Calculated properties

With r²SCAN, we obtain for a neutral C monovacancy (v_{C}) (site 2 of 2) in V8GaC4 [No. 2] (26-atom supercell) an electronic density of states near the Fermi level (within about 0.4 eV) of 0.736 states/eV per atom.